Simulation summary

* N diffusion along the coincidence interface of Ru(0001) with Si-terminated 3C-SiC(111), lattices matched 4:3 by surface cells, in-plane rotation 30°, SiC lattice strained to fit by 1.4% and 1.4%: RPBE (remark: the same calculation in r2SCAN missed its lab check; an idealized interface) E(substitutional N) − E(most stable N state there) 1.38 eV, relative energy of interstitial N, referenced to the most stable N state there 0.00 eV